First-principles data

With rev-vdW-DF2//r²SCAN+rVV10, we obtain for HfCp(NMe2)3 adsorbed on Si(111), with one Cl on each top Si atom (molecular adsorption, coverage 0.87 nm⁻²) (remark: not checked against measurements; the gap nearly closes, so it's sensitive to the cell and method) an adsorbate binding energy Eb (more negative = stronger binding) of -0.55 eV.

With r²SCAN+rVV10, we obtain for the reaction Cu* + PF3(g) → Cu(PF3)* at a top Cu atom (originally bonded to 4 Cl) on CuCl2(001) surface (1.67 nm^2 surface supercell) (remark: not checked against measurements; a lower magnetic state may exist; a state may be metastable) a ΔE of ligand uptake of 0.34 eV.